First-principles data

compound & theory & remark & one-step enthalpy of the transition state relative to the reactants at 298 K [kJ mol⁻¹] & one-step activation free energy at 298 K and 1 bar [kJ mol⁻¹] & one-step activation free energy at 500 K and 1 bar [kJ mol⁻¹] & one-step activation free energy at 700 K and 1 bar [kJ mol⁻¹] \\
\hline
gas-phase reaction GeMe3(tBu) → GeHMe3 + Me2C=CH2 & ωB97M-V//PBE0-D3(BJ) & not checked against measurements & 400.3 & 396 & 394 & 393 \\